When the band of the skeletal bend at C bonded to three C and Ru (mixed with the C-C stretch of CH2 bonded to two C; rock of CH3 bonded to C; the higher in wavenumber of 2 such; one mode per cell) at the reacting site after the step O-H* + Ru(EtCp)2 → O-Ru(EtCp)* + EtCpH on hydroxyl-terminated α-Al2O3(0001) (15.3 μ-OH/nm²) (in-plane cell area of 1.4 nm²) is calculated with PBEsol (remark: not checked against measurements; the product may have lower forms), the infrared intensity I_⊥ (per cell, field perpendicular to the surface plane) is 12 km/mol.
When an O atom (bonded to 1 In, 1 Ga and 1 Zn; 3.81 Å from the defect) at interstitial H (charge -1; as a hydroxyl; nearest metals Zn at 2.4 Å, Zn at 2.5 Å, Zn at 2.5 Å, Ga at 2.5 Å and Zn at 2.9 Å) in amorphous oxide with a metal composition of In:Ga:Zn = 1:1:2 is calculated with LAK on r2SCAN geometries (remark: such values missed their lab check; a learned potential made the glass; it may ionize in a larger cell; metals trap two of the electrons, and in HSE06 such forms are almost never as stable as charge +1), the ¹⁷O C_Q is 3.87 MHz.
When a regular O atom near the interface of SiO2 on Si0.5Ge0.5(001) strained to Si (0.1 Å into the Si0.5Ge0.5 from interface 2, total charge +1, reaction: H in a bond of the channel → H on the interface's O) is calculated with r2SCAN + harmonic transition-state theory (remark: one path at one site in one model; more than one step, with one saddle converged; only H's modes are counted; no tunnelling; not checked against measurements), the forward kinetic isotope effect, k_H/k_D, at 125 °C is 2.6, the forward kinetic isotope effect, k_H/k_D, at 400 °C is 1.8, the k_H/k_D for the reverse reaction at 125 °C is 5.9 and the k_H/k_D for the reverse reaction at 400 °C is 2.8.
When the reaction Ni(CH2CHCH2)2(g) → Ni(s) + 7/2 C(s) + 5/2 CH4(g) is calculated with rev-vdW-DF2 (remark: this method missed its lab check, putting depositions too far uphill), the electronic energy change of the reaction, ΔE is -3.86 eV, the Gibbs reaction energy at 200 °C, all gases at 1 bar each is -4.63 eV, the Gibbs reaction energy at 300 °C, all gases at 1 bar each is -4.77 eV and the Gibbs reaction energy at 400 °C, all gases at 1 bar each is -4.91 eV.
We ran r2SCAN on HSE06 geometries on a Cu atom occupying a Ga lattice site in GaP (charge 0, spin 1, about C3v symmetry, nucleus: P with 4 Ga at 2.36 to 2.38 Å, 5.92 Å from the atom with the most spin, mean of 6 alike) (remark: sensitive to the k-mesh) and found that its Voronoi atomic spin population ρ is 0.039 electrons.
We ran transition-state theory on r2SCAN+rVV10 with PBEsol's prefactor on a single Hf adatom on Ru(10-10) (remark: this method missed its lab check on barriers; the slab's magnetism may be an artefact) and found that its single-path hopping rate in the second most favourable direction at 25 °C is 2.7e-12 s⁻¹, its single-path hopping rate in the second most favourable direction at 100 °C is 1.5e-07 s⁻¹, its single-path hopping rate in the second most favourable direction at 250 °C is 0.039 s⁻¹ and its single-path hopping rate in the second most favourable direction at 400 °C is 38 s⁻¹.
When a complex of interstitial vanadium and a substitutional Au impurity in Si (spin state with total moment 2 μB for defect charge 0 and 3 μB for defect charge -1) is calculated with HSE06 (remark: such barriers missed their lab check, and real ones can be far lower), the Marcus barrier height for electron trapping at the defect with charge 0 is 0.22 eV.
When the reaction C2H2* → 2 CH* on Si-terminated ZrSi2(021) (axes c < a < b) is calculated with r2SCAN+rVV10//rev-vdW-DF2 (remark: the same calculation in rev-vdW-DF2 missed its lab check), the activation energy from the adsorbed reactant is 1.35 eV and the apparent activation energy relative to the gas-phase reactant is -1.41 eV.
When ZnEt2 adsorbed on GaN(10-10), with one NH2 on each top Ga and one H on each top N (adsorbed as the whole molecule, 1.01 per square nanometre) is calculated with r2SCAN+rVV10, the shortest bond from adsorbate Zn to surface N is 2.17 Å and the largest Zn-C bond length change upon adsorption is 0.075 Å.
When a complex of a Ga atom occupying an In lattice site and an Al atom occupying an In lattice site in c-In2O3 (charge +1, spin 1/2, on the In site with 6 O at a mean 2.18 Å and the In site with 6 O at a mean 2.19 Å, about C1 symmetry, nucleus: O with 4 In at 2.12 to 2.27 Å, 2.71 Å from the atom with the most spin) is calculated with DD-PBE0 on HSE06 geometries, the ¹⁷O A_iso is -7.74 MHz, the axial component of the ¹⁷O hyperfine tensor, (A∥ − A_iso)/2 is -10.8 MHz, the nuclear quadrupole coupling constant of ¹⁷O is -1.43 MHz and the Voronoi atomic spin population ρ is 0.059 electrons.
When an O atom (neighbours Zn at 2.04 Å (which has 5 O), In at 2.08 Å (5 O), In at 2.14 Å (6 O), Zn at 2.22 Å (5 O)) in amorphous indium-zinc oxide (2:1 In:Zn) (defect-free, melt-quenched sample 1, broadened by 1 eV, energy scale aligned to the experimental peak of ZnO) is calculated with LAK with a full core hole on r2SCAN geometries (remark: such values missed their lab check; a learned potential made the glass), the X-ray absorption onset E_onset at the O K edge (0.25 Mb criterion) is 531.24 eV, the O K-edge XAS centroid (528–548 eV) is 538.40 eV, the O K-edge XAS peak position (1st of 5 peaks) is 532.6 eV, the energy position of oxygen K-edge XANES peak 2 of 5 is 534.5 eV, the O K-edge photoabsorption peak location (no. 3 of 5) is 539.2 eV and the O K-edge NEXAFS peak position (4th of 5) is 541.7 eV.
We ran LAK on r2SCAN geometries on an O atom (bonded to 1 In and 3 Zn; 3.11 Å from the defect) at interstitial H (charge -1; as a hydroxyl; nearest metals Zn at 2.5 Å, Zn at 2.6 Å, Zn at 2.7 Å, Zn at 2.7 Å and Zn at 2.8 Å) in amorphous indium-zinc oxide (1:3 In:Zn) (remark: such values missed their lab check; a learned potential made the glass; it may ionize in a larger cell; metals trap two of the electrons, and in HSE06 such forms are almost never as stable as charge +1; includes a lasting rearrangement of the glass) and found that its ¹⁷O C_Q is 1.83 MHz.